DFT results

r2SCAN ΔSCF on r2SCAN+rVV10 geometries run on bare In0.5Ga0.5As(110), surface As atom (bonded to Ga and 2 In, and to Si of the adsorbate; 0.5 Å below the adsorbate-free surface's top heavy atom) beside reacted Si2Cl6 (split into Cl5Si2 (on As) and Cl (on Ga)), coverage 0.69 per nm² (remark: its lab check passed, but had no case like this; the alloy is an ordered stand-in; other products may be lower) finished: As 3d5/2 binding energy shift relative to the substrate peak = 0.46 eV, initial-state contribution to the substrate-referenced arsenic 3d5/2 binding-energy shift = 0.21 eV, core-hole screening contribution to the As 3d5/2 BE shift relative to the substrate signal = 0.25 eV
HSE06 ΔSCF on r2SCAN+rVV10 geometries run on pristine InAs(110), surface As atom (bonded to 3 In, and to Zn of the adsorbate; 0.3 Å below the adsorbate-free surface's top heavy atom) beside the adsorbed product of the step ZnEt2 → ZnEt* + Et*, adsorbate coverage of 0.64 per nm² (remark: its lab check passed, but had no case like this; the product may have lower forms) finished: As 3d5/2 binding energy shift relative to the substrate peak = 0.12 eV
r2SCAN ΔSCF on r2SCAN+rVV10 geometries run on clean (111) surface of palladium, As atom (bonded to 3 Pd of the surface) of reacted AsH3 (split into As (on Pd) and 3 × H (on Pd)), adsorbate coverage of 0.95 per nm² (remark: not checked against measurements; other products may be lower) finished: As 3d5/2 BE shift from As with 3 bonded H neighbors in AsH3 vapor (WF of the adsorbate-free surface added) = -2.94 eV, initial-state As 3d5/2 binding energy shift (vs. As bound to 3 H in gaseous AsH3, work function of the adsorbate-free surface added) = 1.51 eV, final-state (FS) term of the As 3d5/2 CLS (ref. As bound to 3 H in AsH3 gas, adsorbate-free surface WF added) = -4.45 eV
PBEsol ΔSCF on r2SCAN+rVV10 geometries run on clean, dimerized Si0.5Ge0.5(100) with p(2x2) dimer buckling, As atom (bonded to 3 H, and to Si of the surface) of intact adsorbed AsH3, adsorbate coverage of 0.82 per nm² (remark: not checked against measurements; one random arrangement of the alloy; at best metastable, as a reacted form is lower) finished: ΔBE(As 3d5/2) vs. gas-phase AsH3 (reference As bonded to 3 H) = -0.66 eV